Calculated properties

compound, symmetry, case, theory, remark, result, experiment
CsCl-type PdCa, Pm-3m, -, optB88-vdW, doubtful, avg. Fermi velocity vF 4.613 10⁵ m/s, -
hcp La, -, -, LDA, -, avg. Fermi velocity vF 3.796 10⁵ m/s, -
trigonal Al2Cu, P-3m1, lattice fixed to that of NiAl2, PBEsol, doubtful, avg. Fermi velocity vF 9.235 10⁵ m/s, -
tetragonal Cu2CoTi, P4mm, -, PBE, -, avg. Fermi velocity vF 2.801 10⁵ m/s, -
hexagonal VTaC2, P-6m2, lattice fixed to that of TaNbC2, PBEsol, -, avg. Fermi velocity vF 2.642 10⁵ m/s; electron spin polarization in an energy window around EF 3.27 %; maximum site-projected spin moment 0.535 μB; intraband plasma frequency ωp (isotropic average) 4.125 eV; ab-plane unscreened plasma frequency 4.558 eV; Drude plasma energy ħω_p along the c axis 3.080 eV, -
tetragonal GaInSb2, P4/mmm, -, r2SCAN+rVV10, doubtful, avg. Fermi velocity vF 8.790 10⁵ m/s, -
hcp Mg, P63/mmc, at 2 GPa, PBEsol, -, avg. Fermi velocity vF 10.29 10⁵ m/s; Voigt–Reuss–Hill shear modulus 23.24 GPa; polycrystalline Young's modulus (Hill) 59.63 GPa; stiffness matrix element C11 78.57 GPa; stiffness matrix element C12 34.82 GPa; stiffness matrix element C13 25.51 GPa, "Mg (P63/mmc) at ambient pressure: shear modulus 17 GPa (298 K, annealed), Young's modulus 45 GPa (soft), C13 20.8 GPa (single crystal, 298 K, adiabatic); Mg (hcp, P63/mmc) at ambient pressure: C11 59.74 GPa (single crystal, 298 K); Mg (hexagonal, P63/mmc) at ambient pressure: C12 26.12 GPa (single crystal, 298 K)"
epsilon-TiH2, I4/mmm, -, PBEsol, doubtful, avg. Fermi velocity vF 2.405 10⁵ m/s, -